Computed values

[r2SCAN-D4//rev-vdW-DF2] gaseous Al2(NMe2)4(Me)2 in the saturated vapor over solid Al2(NMe2)4(Me)2, molecular crystal, space group P21/c, 4 formula units per primitive cell, hypothetical packing copied from the Ga analogue, an ordered model of a disordered crystal (remark: the same calculation in rev-vdW-DF2 missed its lab check on differences between like compounds; melting and decomposition are ignored; this method overstates metal-organics' vapor pressures, on average over tenfold): yi at T_sat(1 Torr) = 1